Calculated properties

Ga2MoO6 (Pbcn) was studied in G₀W₀@r2SCAN, where its calculated difference between the direct and fundamental G0W0 band gaps without excitonic effects equals 0.00 eV.